amorphous In-Ga-Zn-O (In:Ga:Zn = 4:2:3), Zn atom (bonded to 3 O; to 4 O without the defect; 2.56 Å from the defect) at an O vacancy holding two H (charge +2; as one H on metal and a hydroxyl; the missing O was bonded to 3 In and 1 Zn; nearest metals In at 2.0 Å, Zn at 2.1 Å, In at 2.3 Å, In at 2.7 Å and Ga at 3.1 Å) by r²SCAN (remark: not checked against measurements; a learned potential made the glass; without the cell's charged background, about 0.2 eV higher per unit of positive charge; with the core hole its sign may differ) => Zn 1s binding energy shift without final-state effects, relative to the Zn average in the defect-free film 0.90 eV, initial-state chemical shift of the Zn 1s XPS binding energy from the same atom's defect-free value 1.03 eV
p-OSG (SiCOH) with 2 CH3 per 3 Si (cell composition Si27C18O45H54), reaction Si-O + H2O → Si-OH + H-O of one molecule with one Si-O bond, at the bond with the lowest transition state found by rev-vdW-DF2 on r2SCAN+rVV10 geometries (remark: barely checked against measurements; the glass is a bond-switching model; probably about 0.2 eV too low, to judge by coupled cluster on molecules) => activation energy relative to the molecule's lowest-energy state next to the bond 1.32 eV